1. interstitial C at the coincidence interface of RuAl(110) with Ti-terminated TiN(111), one solute atom per 1.64 nm², matched at 13:21 surface cells, rotated by 11.3°, TiN strained by 1.7% and -1.2%: DFT-r2SCAN (remark: not checked against measurements; an idealized interface, with no sites tried inside the TiN; the conductor would break within itself first) free-surface segregation energy from an interstitial site in bulk RuAl (negative if bound) (solute on the RuAl fracture surface) -1.05 eV